Within HSE, Ca on Y's site next to N on O's site in cubic Y2O3 (space group Ia-3) (charge -1, spin 1/2, on the Y site with 6 O at a mean 2.28 Å, about C1 symmetry, nucleus: Y with 5 O at 2.25 to 2.37 Å and 1 N at 2.30 Å, 2.3 Å from the atom with the most spin) is found to have a Voronoi spin population of the atom of -0.002 electrons, a s-projected spin magnetization within the atom's PAW sphere of -0.002 electrons, a l = 1 component of the spin population in the atom's PAW sphere of -0.002 electrons, a N$_{d}$↑ − N$_{d}$↓ in the atom's PAW sphere of -0.004 electrons and a f-orbital spin population in the atom's PAW sphere of 0.003 electrons.
Ir on Ge's site in zinc-blende GeSi (space group F-43m) (ordered model, neutral, 1 unpaired electron, 1e20 defects/cm³, 300 K, relaxation-time approximation) was studied in r2SCAN + T-matrix and Boltzmann transport (remark: this method missed its lab check; leaves out scattering by the defect's spin or reorientation; the real, disordered material conducts heat much less well), where its frequency up to which the spectral thermal conductivity integrates to 50% of κ$_{lat}$ equals 2.4 THz and its phonon mean-free-path threshold below which 50% of heat conduction occurs equals 80 nm.
the gas-phase ligand-exchange TS for W(CH$_{3}$)F$_{5}$ + Al(CH$_{3}$)$_{3}$ → W(CH$_{3}$)$_{2}$F$_{4}$ + Al(CH$_{3}$)$_{2}$F (step 2 of 2 on the singlet surface) was studied in ωB97X-V, where its scissile W–F bond distance equals 2.74 Å, its tungsten-fluorine bond order from Mayer analysis for the bond that the reaction breaks equals 0.11, its scissile Al–C bond distance equals 2.82 Å, its aluminum-carbon bond order from Mayer analysis for the bond that the reaction breaks equals 0.13, its distance between the W and C atoms that become bonded in the reaction equals 2.16 Å and its tungsten-carbon bond order from Mayer analysis for the bond that the reaction forms equals 1.00.
Within transition-state theory on ωB97M-V//r2SCAN+rVV10, the reaction H2O(g) + C2H5* → OH* + C2H6(g) (exchange with a surface group; the molecule's H atom bonds to the surface group's C atom, and the rest of the molecule stays on the surface) at a surface In atom on InN(0001) surface with spectator H adatoms away from the reaction site (0.75 ML H coverage, H on an adjacent In, 1.30 nm² surface cell) (remark: not checked against measurements) is found to have a log10(rate/s⁻¹) per free site from the gas at 1 Torr, 400 °C of 3.5, a log10(rate/s⁻¹) per free site from the gas at 1 Torr, 550 °C of 3.4, a log10(rate/s⁻¹) per free site from the gas at 1 Torr, 700 °C of 3.3, a log10 k$_{ads}$→TS (k in s⁻¹) at 400 °C of 5.5, a log10 k$_{ads}$→TS (k in s⁻¹) at 550 °C of 6.8 and a log10 k$_{ads}$→TS (k in s⁻¹) at 700 °C of 7.7.